Simulation summary

Q: What does DFT-r2SCAN give for the Be2Ir2Mg (100) surface (space group P4/mbm)?
A: The E_surf is 2.11 J/m².

Task: estimate the DFT-r2SCAN result for the (110) surface of Ba2ThO4 (space group Pbam).
Answer: E_surf 0.73 J/m²

Q: What does DFT-r2SCAN give for the PdOsRe3Ti5 (301) surface (space group Pm)?
A: The E_surf is 2.90 J/m².

Task: estimate the DFT-r2SCAN result for the Au8Cu2Pd5Zr5 (101) surface (space group P2/c).
Answer: E_surf 1.55 J/m²

Q: What does DFT-r2SCAN give for the (01-12) surface of K7NaSn8O12 (space group R3)?
A: The E_surf is 0.52 J/m².

Task: estimate the DFT-r2SCAN result for the Ta7La8SiO31F (111) surface (space group P1).
Answer: E_surf 1.07 J/m²

Task: estimate the r2SCAN+rVV10 result for the Cd2HgRb2Te4 (001) surface (space group Ibam).
Answer: E_surf 0.27 J/m²

Q: What does DFT-r2SCAN give for the Re4V3N5 (0001) surface (space group P-6m2)?
A: The E_surf is 1.59 J/m².

Q: What does r2SCAN+rVV10 give for the Pt6Si (001) surface (space group P4/mmm)?
A: The E_surf is 2.20 J/m².

Q: What does r2SCAN+U+rVV10 give for the cuprous oxide (010) surface (space group Cccm)?
A: The E_surf is 0.63 J/m².

Q: What does r2SCAN+rVV10 give for the aluminum vanadate (112) surface (space group Cmcm)?
A: The E_surf is 0.89 J/m².

Q: What does DFT-r2SCAN give for the Cs8N22O2 (100) surface (space group P4_2cm)?
A: The E_surf is 0.16 J/m².